HISS predicts that Sb on Y's site in cubic Y2O3 (space group Ia-3) (on the Y site with 6 O neighbours at a mean 2.28 Å, net spin 0 μB at charge -2 and 1 μB at charge -3) (remark: it has rearranged away from the named sites; one charge is never the lowest (negative U); one vibration describes it poorly; such barriers missed their lab check, and real ones can be far lower) has a classical thermal barrier for electron capture from the 1D configuration-coordinate model, starting charge state -2 of 0.48 eV.
DD-r2SCAN gives S on O's site next to a vacancy of O in wurtzite ZnO (space group P63mc) (net spin 0 μB at charge +2 and 1 μB at charge +1, in a metastable form at charge +1) (remark: one charge is never the lowest (negative U); such barriers missed their lab check, and real ones can be far lower) a classical barrier to hole trapping by the defect in charge state +1, from configuration-coordinate curves of 0.31 eV.
DD-r2SCAN predicts that a missing O atom paired with a C substitutional on O in monoclinic hafnium(IV) oxide (on the O site with 4 Hf neighbours at a mean 2.20 Å and the O site with 3 Hf neighbours at a mean 2.08 Å, net spin 1 μB at charge -1 and 0 μB at charge -2, in a metastable form at charge -2) (remark: such barriers missed their lab check, and real ones can be far lower) has a classical thermal barrier for electron capture from the 1D configuration-coordinate model, starting charge state -1 of 0.01 eV and a Marcus barrier height for electron trapping at the defect with charge -1 of 0.00 eV.
r2SCAN gives an Os substitutional on Cd in sphalerite-type cadmium(II) telluride (net spin 2 μB at charge 0 and 3 μB at charge -1) (remark: the spin is unsure; such barriers missed their lab check, and real ones can be far lower) a classical thermal barrier for electron capture from the 1D configuration-coordinate model, starting charge state 0 of 0.03 eV, a Marcus barrier height for electron trapping at the defect with charge 0 of 0.03 eV and a ΔE$_{b}$ for h⁺ capture (Marcus), initial charge state -1 of 1.22 eV.
HISS predicts that a missing O atom paired with an Y substitutional on Zr in hafnium zirconate (space group #7) (on the O site with 1 Hf + 2 Zr neighbours at a mean 2.11 Å, net spin 0 μB at charge -1 and 1 μB at charge -2, in a metastable form at charge -1) (remark: one charge is never the lowest (negative U); the pair isn't bound at some charges; such barriers missed their lab check, and real ones can be far lower) has a classical thermal barrier for electron capture from the 1D configuration-coordinate model, starting charge state -1 of 0.06 eV and a Marcus barrier height for electron trapping at the defect with charge -1 of 0.06 eV.
DD-r2SCAN predicts that a missing N atom paired with a Ti substitutional on Si in β-trisilicon tetranitride (space group #176) (on the N site with 3 Si neighbours at a mean 1.73 Å, net spin 0 μB at charge +1 and 1 μB at charge 0) (remark: such barriers missed their lab check, and real ones can be far lower) has a classical barrier to hole trapping by the defect in charge state 0, from configuration-coordinate curves of 0.72 eV and a ΔE$_{b}$ for h⁺ capture (Marcus), initial charge state 0 of 0.67 eV.
HSE06 predicts that N on O's site in HfSiO4 (space group I41/amd) (net spin 0 μB at charge +5 and 1 μB at charge +4, in a metastable form at charge +4) (remark: it has rearranged away from the named sites; the same atoms are lower as another defect; a lower electronic state was found; an unsure charge correction; one vibration describes it poorly; such barriers missed their lab check, and real ones can be far lower) has a classical barrier to hole trapping by the defect in charge state +4, from configuration-coordinate curves of 1.26 eV.
r2SCAN predicts that a C substitutional on Si paired with an Al substitutional on Si in alpha-quartz silicon(IV) oxide (net spin 2 μB at charge +1 and 1 μB at charge 0) (remark: from an extrapolated curve; such barriers missed their lab check, and real ones can be far lower) has a classical barrier to hole trapping by the defect in charge state 0, from configuration-coordinate curves of 0.12 eV and a ΔE$_{b}$ for h⁺ capture (Marcus), initial charge state 0 of 0.13 eV.
r2SCAN predicts that a vacancy of O in cubic Sc2O3 (space group Ia-3) (net spin 1 μB at charge +1 and 0 μB at charge 0) (remark: such barriers missed their lab check, and real ones can be far lower) has a classical thermal barrier for electron capture from the 1D configuration-coordinate model, starting charge state +1 of 0.02 eV, a Marcus barrier height for electron trapping at the defect with charge +1 of 0.01 eV, a classical barrier to hole trapping by the defect in charge state 0, from configuration-coordinate curves of 2.19 eV and a ΔE$_{b}$ for h⁺ capture (Marcus), initial charge state 0 of 2.36 eV.
r2SCAN predicts that Ru in an interstitial position in diamond cubic elemental silicon (net spin 1 μB at charge +1 and 2 μB at charge 0) (remark: one charge would lose its carrier to a band; such barriers missed their lab check, and real ones can be far lower) has a classical barrier to hole trapping by the defect in charge state 0, from configuration-coordinate curves of 0.06 eV and a ΔE$_{b}$ for h⁺ capture (Marcus), initial charge state 0 of 0.06 eV.
HSE06 predicts that a W substitutional on Al in alpha-aluminum(III) oxide (net spin 1 μB at charge -2 and 0 μB at charge -3) (remark: one charge is never the lowest (negative U); one vibration describes it poorly; a lower state was found; such barriers missed their lab check, and real ones can be far lower) has a classical thermal barrier for electron capture from the 1D configuration-coordinate model, starting charge state -2 of 0.29 eV and a Marcus barrier height for electron trapping at the defect with charge -2 of 0.16 eV.
r2SCAN gives a Mo substitutional on Ge in argutite (germanium(IV) oxide) (net spin 1 μB at charge +1 and 2 μB at charge 0) (remark: such barriers missed their lab check, and real ones can be far lower) a classical thermal barrier for electron capture from the 1D configuration-coordinate model, starting charge state +1 of 0.00 eV, a Marcus barrier height for electron trapping at the defect with charge +1 of 0.00 eV, a classical barrier to hole trapping by the defect in charge state 0, from configuration-coordinate curves of 0.35 eV and a ΔE$_{b}$ for h⁺ capture (Marcus), initial charge state 0 of 0.33 eV.
HSE06 predicts that a vacancy of Se in zinc-blende ZnSe (space group F-43m) (net spin 0 μB at charge +2 and 1 μB at charge +1) (remark: one charge is never the lowest (negative U); one vibration describes it poorly; from an extrapolated curve; such barriers missed their lab check, and real ones can be far lower) has a classical thermal barrier for electron capture from the 1D configuration-coordinate model, starting charge state +2 of 0.02 eV, a Marcus barrier height for electron trapping at the defect with charge +2 of 0.04 eV and a ΔE$_{b}$ for h⁺ capture (Marcus), initial charge state +1 of 0.27 eV.
DD-r2SCAN gives a missing Ga atom paired with a Hf substitutional on Ga in beta-gallium sesquioxide (space group #12) (on the Ga site with 4 O neighbours at a mean 1.84 Å and the Ga site with 4 O neighbours at a mean 1.84 Å, net spin 1 μB at charge -1 and 0 μB at charge -2, in a metastable form at charge -1) (remark: it has rearranged away from the named sites; one charge is never the lowest (negative U); such barriers missed their lab check, and real ones can be far lower) a classical thermal barrier for electron capture from the 1D configuration-coordinate model, starting charge state -1 of 0.55 eV and a Marcus barrier height for electron trapping at the defect with charge -1 of 0.60 eV.
HISS gives a F substitutional on O in hexagonal lanthanum sesquioxide (on the O site with 6 La neighbours at a mean 2.73 Å, net spin 0 μB at charge +1 and 1 μB at charge 0) (remark: from an extrapolated curve; such barriers missed their lab check, and real ones can be far lower) a classical thermal barrier for electron capture from the 1D configuration-coordinate model, starting charge state +1 of 0.13 eV and a Marcus barrier height for electron trapping at the defect with charge +1 of 0.15 eV.
HISS predicts that P on Si's site in Si2N2O (space group Cmc21) (net spin 1 μB at charge -2 and 0 μB at charge -3, in a metastable form at charge -2) (remark: it has rearranged away from the named sites; one charge is never the lowest (negative U); such barriers missed their lab check, and real ones can be far lower) has a classical thermal barrier for electron capture from the 1D configuration-coordinate model, starting charge state -2 of 0.00 eV and a Marcus barrier height for electron trapping at the defect with charge -2 of 0.00 eV.